First-principles data

Zr2AuC (space group Cmcm), (001) surface, 4.7 Å film by HSE06 → theoretical E_g 0.00 eV
ordered Ge0.5Si0.5O2(0 0 1) (space group P-421m, #113), film thickness 16.8 Å by LDA → theoretical E_g 1.05 eV
AgZn4(0 0 1) (space group C2/m, #12), film thickness 11.6 Å by PBEsol → theoretical E_g 0.00 eV
KNaSe2Zn (space group C2/c, #15) by HSE06 → theoretical E_g 2.79 eV
Hf2PtSe10Sn2 (space group Cm, #8), isolated sheet, 2 ML by HISS+SOC → theoretical E_g 1.53 eV
TaNb2W3 (space group P4/mmm), (101) surface, 12.2 Å film by r2SCAN+SOC → theoretical E_g 0.00 eV
Cd3HgMg4S2Se6 (space group Cm, #8) by PBEsol → theoretical E_g 0.82 eV
dinickel silicide(1 1 1) (space group Fm-3m, #225), film thickness 6.1 Å by PBEsol → theoretical E_g 0.00 eV; vs measured: bulk Ni2Si (Pnma): band gap = 0 eV (metallic, no gap)
AsHRb2Zn(0 1 0) (space group P21/m, #11), film thickness 8.4 Å by HSE12s → theoretical E_g 1.44 eV
MgMnRhPt, (110) film, about 9 Å thick by HSE06 → theoretical E_g 0.00 eV
B2Ga2InN5 (space group P1, #1) by HSE06 → theoretical E_g 3.26 eV
Sc5Si2Te2 (space group Cmce) by PBEsol → theoretical E_g 0.00 eV
LaPtAu3 (space group Imm2) by r²SCAN → theoretical E_g 0.00 eV
SiTe2 (space group P41212) by SCAN+rVV10 → theoretical E_g 1.01 eV
AlN2Y(1 0 0) (space group Pna21, #33), film thickness 11.9 Å by HSE06 → theoretical E_g 2.25 eV
CsPb2F5 (space group I4/mmm), (100) surface, 7.1 Å film by HSE06 (remark: doubtful: the cell's symmetry or starting geometry may have kept it from a lower structure) → theoretical E_g 3.41 eV
PtRu6(11-20) (space group R-3m, #166), film thickness 4.0 Å by r2SCAN-L → theoretical E_g 0.00 eV
CoIr2Ni (space group P4/mmm, #123) by r²SCAN → theoretical E_g 0.00 eV
Co3Zn(1 1 0) (space group P4/mmm, #123), film thickness 3.6 Å by HSE06 → theoretical E_g 0.00 eV
CaCu4Zn4, thin film exposing the (101) face, roughly 11 angstroms thick, using the ordered phase's crystallographic axes, outermost copper atoms replaced by manganese by HSE06 → theoretical E_g 0.00 eV
Cu6NiSc2(0 0 1) (space group C2/m, #12), film thickness 11.2 Å by r²SCAN → theoretical E_g 0.00 eV
NbTa4Ti2 (space group P-1, #2) by r2SCAN+D3(BJ)-ATM → theoretical E_g 0.00 eV
ordered Mg0.5Zn0.5S(0 0 1) (space group Pnma, #62), film thickness 20.6 Å by HISS → theoretical E_g 3.80 eV
CdHg2S2Se(0 1 0) (space group Cmc21, #36), film thickness 10.9 Å by N12-SX → theoretical E_g 1.52 eV